compound; system; method; remark; reaction energy relative to isolated adsorbed species, without coadsorbate interactions [eV]
the reaction Rh(Me-amd)(CO)2* + O* → Rh(CH3NC(CH3)NCH2)(CO)2* + OH* on Rh(111); Me-amd: N,N'-dimethylacetamidinate; r2SCAN+rVV10//rev-vdW-DF2; "this method puts whole depositions too far uphill; a bond is so stretched that an adsorbate may be little more than its pieces; a ligand is bound by another atom than usual; the slab's lower magnetic state isn't used"; -0.09